DFT results

With r2SCAN with HSE06's shift, we obtain for (HfO2)0.765(Nb2O5)0.123(Al2O3)0.111 glass (remark: a learned potential made the glass) a theoretical optical band gap E_g from the Tauc plot of 4.31 eV and a n(633 nm) of 2.103.
With r2SCAN with HSE06's shift, we obtain for (ZrO2)0.634(ZnO)0.273(Nb2O5)0.093 glass (remark: a learned potential made the glass) a theoretical optical band gap E_g from the Tauc plot of 4.42 eV and a n(633 nm) of 2.183.
Calculations on amorphous Ta51Si35Hf14 oxide with r2SCAN with HSE06's shift (remark: a learned potential made the glass) yield a theoretical optical band gap E_g from the Tauc plot of 4.98 eV and a n(633 nm) of 1.865.
Calculations on amorphous Ge10Se90 with r2SCAN with HSE06's shift (remark: a learned potential made the glass; this method failed a lab check: Tauc gap, between like materials) yield a theoretical optical band gap E_g from the Tauc plot of 1.58 eV.
With r2SCAN with HSE06's shift, we obtain for amorphous Si66Al34 oxynitride with 33% N (remark: a learned potential made the glass) a theoretical optical band gap E_g from the Tauc plot of 5.42 eV and a n(633 nm) of 1.724.
Calculations on (Ga2O3)0.326(SnO2)0.394(In2O3)0.189(WO3)0.091 glass with r2SCAN with HSE06's shift (remark: a learned potential made the glass) yield a theoretical optical band gap E_g from the Tauc plot of 3.05 eV and a n(633 nm) of 1.993.
With r2SCAN with HSE06's shift, we obtain for Ge37Sb29Se34 glass (at.%) (remark: a learned potential made the glass; this method failed a lab check: Tauc gap, between like materials) a theoretical optical band gap E_g from the Tauc plot of 0.471 eV.
With r2SCAN with HSE06's shift, we obtain for (Nb2O5)0.852(SiO2)0.148 glass (remark: a learned potential made the glass) a theoretical optical band gap E_g from the Tauc plot of 4.16 eV.
With r2SCAN with HSE06's shift, we obtain for Si0.55Y0.4B0.05O0.833N0.628 glass (remark: a learned potential made the glass) a theoretical optical band gap E_g from the Tauc plot of 4.32 eV and a n(633 nm) of 1.940.
Calculations on (Y2O3)0.86(Nb2O5)0.14 glass with r2SCAN with HSE06's shift (remark: a learned potential made the glass) yield a theoretical optical band gap E_g from the Tauc plot of 4.64 eV and a n(633 nm) of 2.023.
With r2SCAN with HSE06's shift, we obtain for (SiO2)0.667(Ta2O5)0.333 glass (remark: a learned potential made the glass) a theoretical optical band gap E_g from the Tauc plot of 5.07 eV and a n(633 nm) of 1.780.
Calculations on amorphous Ge42Sb24Se23Te11 with r2SCAN with HSE06's shift (remark: a learned potential made the glass; this method failed a lab check: Tauc gap, between like materials) yield a theoretical optical band gap E_g from the Tauc plot of 0.377 eV.
With r2SCAN with HSE06's shift, we obtain for amorphous Ta78Hf22 oxide (remark: a learned potential made the glass) a theoretical optical band gap E_g from the Tauc plot of 4.79 eV and a n(633 nm) of 2.094.
With r2SCAN with HSE06's shift, we obtain for amorphous Hf72Al23Nb5 oxide (remark: a learned potential made the glass) a theoretical optical band gap E_g from the Tauc plot of 4.74 eV and a n(633 nm) of 2.031.
Calculations on amorphous Ti33Nb31Al30Ta6 oxide with r2SCAN with HSE06's shift (remark: a learned potential made the glass) yield a theoretical optical band gap E_g from the Tauc plot of 4.14 eV and a n(633 nm) of 2.142.
With r2SCAN with HSE06's shift, we obtain for Ge13Sb8Te79 glass (at.%) (remark: a learned potential made the glass; this method failed a lab check: Tauc gap, between like materials) a theoretical optical band gap E_g from the Tauc plot of 0.565 eV.
With r2SCAN with HSE06's shift, we obtain for amorphous Sb38S62 (remark: a learned potential made the glass; this method failed a lab check: Tauc gap, between like materials) a theoretical optical band gap E_g from the Tauc plot of 2.03 eV.
With r2SCAN with HSE06's shift, we obtain for amorphous Hf72Mg13Si9Al6 oxide (remark: a learned potential made the glass) a theoretical optical band gap E_g from the Tauc plot of 5.47 eV and a n(633 nm) of 1.986.
With r2SCAN with HSE06's shift, we obtain for amorphous La40Y39Ta21 oxide (remark: a learned potential made the glass) a theoretical optical band gap E_g from the Tauc plot of 5.08 eV and a n(633 nm) of 2.053.
With r2SCAN with HSE06's shift, we obtain for As19Se76S5 glass (at.%) (remark: a learned potential made the glass; this method failed a lab check: Tauc gap, between like materials) a theoretical optical band gap E_g from the Tauc plot of 1.49 eV.
With r2SCAN with HSE06's shift, we obtain for Ge19Te47Se34 glass (at.%) (remark: a learned potential made the glass; this method failed a lab check: Tauc gap, between like materials) a theoretical optical band gap E_g from the Tauc plot of 0.879 eV.
Calculations on amorphous Si65Al35 oxynitride with 48% N with r2SCAN with HSE06's shift (remark: a learned potential made the glass) yield a theoretical optical band gap E_g from the Tauc plot of 5.30 eV and a n(633 nm) of 1.811.
Calculations on amorphous Al oxynitride with 50% N with r2SCAN with HSE06's shift (remark: a learned potential made the glass) yield a theoretical optical band gap E_g from the Tauc plot of 4.04 eV and a n(633 nm) of 1.897.
With r2SCAN with HSE06's shift, we obtain for Ga15Si13Te72 glass (at.%) (remark: a learned potential made the glass; this method failed a lab check: Tauc gap, between like materials) a theoretical optical band gap E_g from the Tauc plot of 0.856 eV.